formula; space group; system; method; remark; ²⁹Si Fermi contact term [MHz]; ²⁹Si anisotropic hyperfine parameter b (with A∥ = a + 2b) [MHz]
Si; -; point defect V_Si, charge +1, spin 1/2, about D2d symmetry, nucleus: Si with 4 Si at 2.35 to 2.41 Å, 3.95 Å from the atom with the most spin, mean of 4 alike; DD-PBE0 on HSE06 geometries; "the ground state is unsure; may not be the lowest state of this charge; not fully relaxed; not the lowest state that a search found; the isotropic part lacks core polarization"; -4.52; -0.94
beta-Si3N4; -; point defect Ti_Si, charge -1, spin 1/2, about Cs symmetry, nucleus: Si with 4 N at 1.67 to 1.76 Å, 2.97 Å from the atom with the most spin; DD-PBE0 on HSE06 geometries; the isotropic part lacks core polarization; -27.3; -0.99
α-quartz SiO2; P3221; Sc on Si's site, charge +1, spin 1, about C1 symmetry, nucleus: Si with 4 O at 1.59 to 1.67 Å, 3.96 Å from the atom with the most spin; DD-PBE0 on HSE06 geometries; "a lower, rearranged state exists; the isotropic part lacks core polarization"; 19.9; -0.58
zinc-blende SiGe; F-43m; B on Ge's site next to a vacancy of Si, an ordered alloy, charge 0, spin 1/2, about Cs symmetry, nucleus: Si with 4 Ge at 2.40 to 2.41 Å, 6.08 Å from the atom with the most spin, mean of 2 alike; DD-PBE0 on HSE06 geometries; the isotropic part lacks core polarization; -12.5; -2.55
4H-SiC; #186; nearest-neighbor O_i–B_C pair, 4H polytype, charge +2, spin 1/2, on the quasi-cubic site of C, about Cs symmetry, nucleus: Si with 3 C at 1.84 to 1.86 Å and 1 B at 1.96 Å, 1.96 Å from the atom with the most spin, mean of 2 alike; PBEsol on HSE06 geometries; the isotropic part lacks core polarization; -21.3; -16.2
Si2N2O; #36; nearest-neighbor V_N–B_Si pair, charge -1, spin 1/2, about C1 symmetry, nucleus: Si with 1 O at 1.62 Å and 3 N at 1.73 to 1.74 Å, 2.91 Å from the atom with the most spin; DD-PBE0 on HSE06 geometries; "this charge is never the stable one; the isotropic part lacks core polarization"; -34.0; -1.85